DFT results

hybrid DFT (HSE06) gives calcite-type iron borate a double refraction at 193 nm calculated from HSE06 hybrid-functional bands of 0.121 and a n(193 nm, HSE06) of 1.63.
hybrid DFT (HSE06) predicts that monoclinic Sr5BaO6 (C2/m, no. 12) has a double refraction at 193 nm calculated from HSE06 hybrid-functional bands of 0.039 and a n(193 nm, HSE06) of 2.14.
hybrid DFT (HSE06) predicts that rhombohedral RuCa3LiO6 (R-3c, no. 167) has a double refraction at 193 nm calculated from HSE06 hybrid-functional bands of 0.096 and a n(193 nm, HSE06) of 2.40.
hybrid DFT (HSE06) gives rhombohedral RuSr3LiO6 (R-3c, no. 167) a double refraction at 193 nm calculated from HSE06 hybrid-functional bands of 0.078 and a n(193 nm, HSE06) of 2.41.
hybrid DFT (HSE06) gives rhombohedral CrCuF6 (R-3, no. 148) a double refraction at 193 nm calculated from HSE06 hybrid-functional bands of 0.069 and a n(193 nm, HSE06) of 1.52.
hybrid DFT (HSE06) gives cubic MoKCs2F6 (Fm-3m, no. 225) a double refraction at 193 nm calculated from HSE06 hybrid-functional bands of 0.000 and a n(193 nm, HSE06) of 1.64.
hybrid DFT (HSE06) predicts that monoclinic NbCuO3 (C2/m, no. 12) has a double refraction at 193 nm calculated from HSE06 hybrid-functional bands of 0.162 and a n(193 nm, HSE06) of 2.32.